{"formula": "KMgCuSe2", "sg": "P2/c", "xc": "DD-PBE0", "calculated lowest direct bandgap [eV]": 3.686}